AuAg (I41/amd, #141), initial structure: I41/amd | DFT (PBEsol) | compression modulus: 146 GPa
AgCu2Bi4 (R-3m, #166) | DFT (PBEsol) | compression modulus: 73 GPa
InGaSb2 (P3m1) | vdW-DF2 | compression modulus: 30 GPa
Zr3SnN (Cmcm, #63) | DFT (r2SCAN) | compression modulus: 144 GPa
PtAgSn6 (R-3, #148) | hybrid DFT (HSE06) | compression modulus: 59 GPa
Rb2CaF2I2 (I4/mmm, #139) | DFT (PBEsol) | compression modulus: 20 GPa
Pt4Ag3 (R3, #146) | PET-OMAD-S (machine-learned potential) | compression modulus: 192 GPa
wurtzite SiGe (P63mc) | DFT (r2SCAN) | compression modulus: 84 GPa
Hg2Cd3Se3Te2 (R3m) | PET-OMat-S (machine-learned potential) | compression modulus: 38 GPa
Ca2Pt2Ga (Immm, #71) | PET-OMat-S (machine-learned potential) | compression modulus: 81 GPa
Ti3Ag2 (I4/mmm, #139) | PET-OMat-S (machine-learned potential) | compression modulus: 103 GPa
Cu3IrAl8 (Pm-3m, #221) | DFT (PBEsol) | compression modulus: 111 GPa